Calculated properties

An ordered monolayer of the thiol C2H6S (R-SH → RS* + H*, R = ethyl, H* on a surface anion) on bare AlN(10-10) (2.59 molecules per nm², 2 per cell) was studied in optB88-vdW on rev-vdW-DF2 geometries (remark: this kind of calculation missed its lab check; such changes were mostly too negative), where its coating-induced work function change Δφ from the vacuum level shift under flat-band conditions equals -0.79 eV.
An ordered monolayer of the phosphonic acid C6H6F9O3P (R-PO(OH)2 → RPO3H* + H*, R = 1H,1H,2H,2H-perfluorohexyl, H* on a surface anion) on clean rutile TiO2 (110) surface (Γ = 2.09 molecules nm⁻², 2/cell) was studied in BEEF-vdW on rev-vdW-DF2 geometries (remark: this kind of calculation missed its lab check; sensitive to the slab's thickness; such changes were mostly too negative), where its coating-induced work function change Δφ from the vacuum level shift under flat-band conditions equals 0.07 eV.
An ordered monolayer of the phosphonic acid C6H7O3P (R-PO(OH)2 → RPO3* + H2, R = phenyl) on clean iridium (111) surface (Γ = 4.49 molecules nm⁻², 2/cell) was studied in optB88-vdW on rev-vdW-DF2 geometries (remark: this kind of calculation missed its lab check; such changes were mostly too negative; noisy by about 0.05 eV), where its overlayer-induced change in work function ΔW equals -1.96 eV.
An ordered monolayer of the alkyne C10H18 (R-C≡CH → RCC* + ½ H2, R = octyl) on clean tantalum (110) surface (Γ = 3.72 molecules nm⁻², 2/cell) was studied in r2SCAN+rVV10 on rev-vdW-DF2 geometries (remark: this kind of calculation missed its lab check; such changes were mostly too negative), where its overlayer-induced change in work function ΔW equals -1.14 eV.
An ordered monolayer of the carboxylic acid C12H22O2 (R-COOH → RCOO* + H*, R = undec-10-enyl, H* on a surface anion) on clean rutile SnO2 (110) surface (Γ = 4.66 molecules nm⁻², 2/cell) was studied in optB88-vdW on rev-vdW-DF2 geometries (remark: this kind of calculation missed its lab check; sensitive to the slab's thickness; such changes were mostly too negative; not every molecule is bonded to the surface; protons moved, so the layer isn't quite the equation's product), where its coating-induced work function change Δφ from the vacuum level shift under flat-band conditions equals -1.78 eV.
Within optB88-vdW on rev-vdW-DF2 geometries, an ordered monolayer of the alcohol C18H38O (R-OH → RO* + ½ H2, R = octadecyl) on bare NiAl(110) surface (Γ = 3.46 molecules nm⁻², 2/cell) (remark: this kind of calculation missed its lab check; such changes were mostly too negative; noisy by about 0.05 eV) is found to have an overlayer-induced change in work function ΔW of -1.75 eV.
An ordered monolayer of the sulfonic acid C18H38O3S (R-SO3H → RSO3* + ½ H2, R = octadecyl) on clean platinum (111) surface (Γ = 5 molecules nm⁻², 1/cell) was studied in r2SCAN+rVV10 on rev-vdW-DF2 geometries (remark: this kind of calculation missed its lab check; such changes were mostly too negative; includes a rearrangement of the surface), where its overlayer-induced change in work function ΔW equals -2.37 eV.
Within rev-vdW-DF2, an ordered monolayer of the thiol C2H6S (R-SH → RS* + ½ H2, R = ethyl) on clean aluminum (111) surface (Γ = 3.63 molecules nm⁻², 1/cell) (remark: this kind of calculation missed its lab check; such changes were mostly too negative; a thicker slab binds a little more weakly) is found to have an overlayer-induced change in work function ΔW of -0.86 eV.
An ordered monolayer of the phosphonic acid C8H19O3P (R-PO(OH)2 → RPO3* + H2, R = octyl) on bare RuAl(110) (3.19 molecules per nm², 2 per cell) was studied in rev-vdW-DF2 (remark: this kind of calculation missed its lab check; r2SCAN+rVV10's magnetism here may be an artefact; such changes were mostly too negative; the molecules pull a cation off the surface, and may etch it), where its overlayer-induced change in work function ΔW equals -1.19 eV.
Within BEEF-vdW on rev-vdW-DF2 geometries, an ordered monolayer of the thiol C4H10S (R-SH → RS* + H*, R = butyl, H* on a surface anion) on bare MgO(100) surface (Γ = 4.55 molecules nm⁻², 2/cell) (remark: this kind of calculation missed its lab check; such changes were mostly too negative; protons moved, so the layer isn't quite the equation's product) is found to have a coating-induced work function change Δφ from the vacuum level shift under flat-band conditions of 0.71 eV.
An ordered monolayer of the amine C8H19N (R-NH2 → RNH2*, R = octyl) on bare Re(0001) (5.08 molecules per nm², 1 per cell) was studied in r2SCAN+rVV10 on rev-vdW-DF2 geometries (remark: this kind of calculation missed its lab check; such changes were mostly too negative), where its overlayer-induced change in work function ΔW equals -3.21 eV.
Within optB88-vdW on rev-vdW-DF2 geometries, an ordered monolayer of the sulfonic acid C18H38O3S (R-SO3H → RSO3* + H*, R = octadecyl, H* on a surface anion) on bare GaN(10-10) surface (Γ = 3.04 molecules nm⁻², 1/cell) (remark: this kind of calculation missed its lab check; such changes were mostly too negative) is found to have a coating-induced work function change Δφ from the vacuum level shift under flat-band conditions of -0.43 eV.
Within rev-vdW-DF2, an ordered monolayer of the amine C4H11N (R-NH2 → RNH2*, R = butyl) on bare ZrN(100) (3.18 molecules per nm², 1 per cell) (remark: this kind of calculation missed its lab check; such changes were mostly too negative; its size may be too small, as electrons can leak through the layer) is found to have an overlayer-induced change in work function ΔW of -1.03 eV.
An ordered monolayer of the phosphonic acid C2H7O3P (R-PO(OH)2 → RPO3H* + ½ H2, R = ethyl) on clean nickel (111) surface (Γ = 3.21 molecules nm⁻², 1/cell) was studied in BEEF-vdW on rev-vdW-DF2 geometries (remark: this kind of calculation missed its lab check; such changes were mostly too negative), where its overlayer-induced change in work function ΔW equals -1.20 eV.
An ordered monolayer of the silanetriol C8H20O3Si (O-H* + R-Si(OH)3 → O-Si(OH)2R* + H2O, R = octyl) on hydroxylated m-HfO2(-111) surface, 2.3 terminal OH groups and 2.3 bridging OH groups per nm² (Γ = 4.58 molecules nm⁻², 2/cell) was studied in r2SCAN+rVV10 on rev-vdW-DF2 geometries (remark: this kind of calculation missed its lab check; such changes were mostly too negative; the silanes aren't cross-linked), where its coating-induced work function change Δφ from the vacuum level shift under flat-band conditions equals -0.98 eV.
Within r2SCAN+rVV10 on rev-vdW-DF2 geometries, an ordered monolayer of the aminosilane C22H49NSi (O-H* + R-SiMe2(NMe2) → O-SiMe2R* + HNMe2, R = octadecyl) on hydroxylated wurtzite ZnO(0001), with 5.6 bridging OH per nm² (Γ = 2.77 molecules nm⁻², 1/cell) (remark: this kind of calculation missed its lab check; the polar slab has an unscreened field; such changes were mostly too negative) is found to have a coating-induced work function change Δφ from the vacuum level shift under flat-band conditions of 0.82 eV.